First-principles data

We ran ωB97M-V/SMD//B3LYP-D4 on the reaction of CH₃C(O)OOH with SnH₃(SiH₃) in water to give CH₃COOH and SnH₃(OSiH₃) (purely implicit solvation in pure water, undissociated molecules at 1 M) (remark: checked against only a few measurements) and found that its Gibbs free energy of reaction at 25 °C is -424.2 kJ mol⁻¹ and its Eel(products) − Eel(reactants) is -428.7 kJ mol⁻¹.

When the reaction of H₂O with GeH₂(OH)(SiH₃) in water to give H₂ and GeH(OH)₂(SiH₃) (purely implicit solvation in pure water, undissociated molecules at 1 M) is calculated with DLPNO-CCSD(T)/CBS//B3LYP-D4 plus ωB97M-V/SMD solvation (remark: checked against only a few measurements), the Gibbs free energy of reaction at 25 °C is -15.1 kJ mol⁻¹.